DFT results

| Compound | Space group | Functional | Shift in formation energy E_f due to the RPA correction [eV/atom] |
|---|---|---|---|
| CaCuH3 | Pm-3m | derived from r2SCAN and from the RPA on formation and cohesion (on PBE's orbitals) | 0.10 |
| CeN | Fm-3m | derived from PBEsol and from the RPA on formation and cohesion (on PBE's orbitals) | -0.09 |
| ZrCoBi | F-43m | derived from r2SCAN and from the RPA on formation and cohesion (on PBE's orbitals) | -0.10 |
| tetragonal KN3 | I4/mcm | derived from r2SCAN and from the RPA on formation and cohesion (on PBE's orbitals) | 0.18 |
| Ti3NH4 | R-3m | derived from r2SCAN and from the RPA on formation and cohesion (on PBE's orbitals) | 0.11 |